Simulation summary

We ran WC on a 2D form of lutetium oxybromide and found that its conduction band minimum below the vacuum level is 3.4 eV.

When a Zn_Fe center in tetragonal Cu2RhFe (I-4m2, no. 119) (1 in 8) is calculated with PBEsol, the lattice parameter a is 3.690 Å, the lattice parameter c is 7.108 Å, the average distance from the impurity site to the 12 nearest atoms is 2.592 Å and the ΔV_atom/V_atom is 0.401 %.